First-principles data

r²SCAN+U+rVV10 predicts that ilmenite-type SnTiO3 has an exfoliation energy of 15.71 meV/Å².